Computed values

Crystal & Symmetry & Theory & ΔE$_{mix}$ vs. I$\bar{4}$m2 ScAgCr$_{2}$O$_{8}$ and I$\bar{4}$m2 ScAgW$_{2}$O$_{8}$ [meV atom⁻¹] \\
\hline
tetragonal ScAgCrWO$_{8}$ & I$\bar{4}$m2 & r2SCAN & 40.45 \\